V_O with added F near the a-SiO$_2$/a-InGaZnO$_4$ interface (model 2), 0.5 Å from interface 1 on the amorphous InGaZnO$_4$ side by HISS (remark: one site in one model; includes a wider rearrangement of the stack; a lower structure may be missing; not checked against measurements) -> dissociation energy for release of a free F atom, E$_F$ = E$_{VBM}$ of a-InGaZnO$_4$ 2.60 eV, dissociation energy for release of a free F atom, E$_F$ at midgap of a-InGaZnO$_4$ 4.38 eV
an O vacancy with added F near the interface of amorphous Al2O3 on amorphous InGaZnO4, 1.4 Å into the amorphous Al2O3 from interface 2 by HISS (remark: one site in one model; not checked against measurements) -> energy required to remove the F atom to a free neutral atom at fixed defect charge +1 7.73 eV